{"formula": "Mg3MoN4", "sg": "Pmn21", "case": "Mo on Mg's site, site 4b at 0.25 0.33 0.5, in equilibrium with the phases into which the crystal would decompose", "xc": "r2SCAN with HSE06 band edges", "defect formation energy at the valence band maximum (q = -2) [eV]": 12.28}
{"formula": "pyrite-type MgSe2", "sg": "Pa-3, #205", "case": "N(Se), at the chemical potential limit most favorable to the defect", "xc": "r2SCAN with HSE06 band edges", "remark": "further charges may be stable", "defect formation energy at the valence band maximum (q = +1) [eV]": 4.07, "defect formation energy at the valence band maximum (q = 0) [eV]": 3.96, "defect formation energy at the valence band maximum (q = -1) [eV]": 4.66}